DFT results

Calculations on As substituting for Se (next to 1 Cd and 3 Hg) in Cd2Hg2Se3Te (space group P3m1) (1 in 12) with vdW-DF2 (remark: doubtful: it includes the strain energy of another functional's geometry) yield a substitutional energy of 1.38 eV. With PBEsol, we obtain for zinc substituting for arsenic (ZnAs) in Pt5NiAs (space group No. 47) (1 of 4 replaced) a substitutional energy of 0.34 eV. Calculations on arsenic substituting for iron (AsFe) in iron distannide (space group No. 69) (1 of 12 replaced) with MACE-MPA-0 (machine-learned potential) yield a substitutional energy of 0.88 eV. Calculations on Mo substituting for Ta (site 1 of 2) in Ta2NbVO10 (space group Amm2) (1 in 4) with PBEsol yield a substitutional energy of 3.04 eV. Calculations on tungsten substituting for calcium (WCa) in CaMgY2 (space group No. 99) (1 of 8 replaced) with PBEsol yield a substitutional energy of 2.84 eV. Calculations on Ce substituting for Th in CaLa2ThN4 (space group I4/mmm) (1 in 4) with PET-OMat-S (machine-learned potential) yield a substitutional energy of 0.53 eV. Calculations on lithium on a lattice site (LiGe) (site 1 of 2) in 4H-germanium (1 of 32 replaced) with HSE06 (remark: doubtful) yield a substitutional energy of 2.02 eV. Calculations on bismuth substituting for arsenic (BiAs) (next to 3 Ga and 1 In) in InGaAs2 (space group No. 25) (1 of 12 replaced) with SevenNet-l3i5 (machine-learned potential) yield a substitutional energy of 0.89 eV. Calculations on tantalum substituting for titanium (TaTi) in γ-TiCu (space group No. 129) (1 of 16 replaced) with LDA (remark: doubtful: it includes the strain energy of another functional's geometry) yield a substitutional energy of 0.33 eV. Calculations on Zn substituting for Sn (4-fold site) in La2Cu4AlSn3 (space group C222) (1 in 9) with r2SCAN yield a substitutional energy of 0.55 eV. With PBEsol, we obtain for arsenic substituting for germanium (AsGe) in SnGeSi6 (space group No. 156) (1 of 4 replaced) a substitutional energy of 0.35 eV. With HSE06+D3(BJ), we obtain for beryllium substituting for selenium (BeSe) (site 2 of 2) in ε-indium monoselenide (1 of 16 replaced) (remark: doubtful: it includes the strain energy of another functional's geometry) a substitutional energy of 4.77 eV. Calculations on selenium substituting for chlorine (Se_{Cl}) in BaVO3Cl (space group No. 62) (1 of 8 replaced) with HSE06 yield a substitutional energy of 3.34 eV. Calculations on Ge substituting for Si in CaLa2Si2 (space group P4/mbm) (1 in 12) with r2SCAN+SOC yield a substitutional energy of -0.35 eV. Calculations on sodium substituting for rubidium (NaRb) in RbTlIn2Cl4 (space group No. 10) (1 of 4 replaced) with BEEF-vdW yield a substitutional energy of 0.45 eV. Calculations on niobium substituting for aluminum (NbAl) in MoSi2-type Cr2Al (1 of 9 replaced) with OFR2 yield a substitutional energy of 0.62 eV. With PBEsol, we obtain for niobium substituting for vanadium (Nb_{V}) in gallium vanadate (space group No. 63) (1 of 6 replaced) (remark: doubtful: two programs disagree under PBEsol) a substitutional energy of -0.36 eV. With r2SCAN+rVV10, we obtain for Cr substituting for Mo in Ta3W3Mo (space group R3m) (1 in 4) a substitutional energy of 0.93 eV. Calculations on lead substituting for aluminum (Pb_{Al}) in aluminum vanadate (space group No. 216) (1 of 8 replaced) with PBEsol yield a substitutional energy of 6.12 eV. With HSE06, we obtain for lanthanum substituting for yttrium (LaY) in Ba2YMoO6 (space group No. 225) (1 of 4 replaced) a substitutional energy of 1.34 eV. With optB88-vdW, we obtain for iridium substituting for tungsten (IrW) (8-fold site) in W2As3 (space group No. 12) (1 of 12 replaced) (remark: doubtful: it includes the strain energy of another functional's geometry) a substitutional energy of 0.17 eV. With r2SCAN, we obtain for germanium substituting for aluminum (GeAl) in Heusler ZrCo2Al (1 of 8 replaced) a substitutional energy of 0.19 eV. With r2SCAN-L, we obtain for bismuth substituting for tellurium (BiTe) (next to 4 Ge and 2 Sn) in Sn3Ge3Se4Te2 (space group No. 8) (1 of 6 replaced) (remark: doubtful: it includes the strain energy of another functional's geometry) a substitutional energy of 1.10 eV. Calculations on zinc substituting for germanium (ZnGe) in Heusler MnCo2Ge (1 of 8 replaced) with r2SCAN+rVV10 yield a substitutional energy of 1.10 eV. Calculations on tungsten substituting for gallium (WGa) in alpha-gallium oxide (space group No. 167) (1 of 16 replaced) with PBEsol yield a substitutional energy of 3.22 eV. With r2SCAN+rVV10, we obtain for Fe substituting for Rh in V6RhCu (space group Pm-3) (1 in 4) a substitutional energy of 1.09 eV. Calculations on indium substituting for thallium (InTl) in TlCuPSe3 (space group No. 14) (1 of 8 replaced) with BEEF-vdW (remark: doubtful: it includes the strain energy of another functional's geometry) yield a substitutional energy of 0.35 eV. Calculations on Cd substituting for Sn (site 2 of 3) in Ba2Rh3IrSn4 (space group P-4m2) (1 in 16) with mBEEF (remark: doubtful: it includes the strain energy of another functional's geometry) yield a substitutional energy of 0.83 eV. Calculations on iodine substituting for tellurium (ITe) in Sc6CuTe2 (space group No. 189) (1 of 6 replaced) with LDA (remark: doubtful: it includes the strain energy of another functional's geometry) yield a substitutional energy of 0.72 eV. Calculations on gallium substituting for tin (GaSn) in PdAuSn4 (space group No. 123) (1 of 16 replaced) with SevenNet-l3i5 (machine-learned potential) yield a substitutional energy of -0.11 eV. Calculations on Ga substituting for In in In2SnO5 (space group Cmcm) (1 in 8) with LDA (remark: doubtful: it includes the strain energy of another functional's geometry) yield a substitutional energy of -0.44 eV. With SOGGA, we obtain for iron substituting for chromium (FeCr) in CrWN2 (space group No. 8) (1 of 8 replaced) (remark: doubtful: it includes the strain energy of another functional's geometry) a substitutional energy of 0.76 eV.